Computed values

a-Si3N4 with 4.3 NH2/nm² and 4.3 NH/nm², reaction [C5HF6O2]* + RuO4 → [C5HF6O2]O2RuO2* at a full inhibitor layer of hexafluoroacetylacetone (enol) (bound by Hhfac + NH2* → C5HO2F6* + NH3; 1.7 per nm²), 1.16 nm² surface unit cell
functional: r2SCAN+rVV10
remark: one patch of a glass that a learned potential made; the slab has a lower form
shorter active C-O distance in the transition state: 1.95 Å
longer active C-O distance in the transition state: 2.08 Å